At the r²SCAN, of the electrons alone, at long wavelengths level, LaHfTaO₆ in P312, trigonal shows a birefringence of 0.156 and a refractive index of 2.029.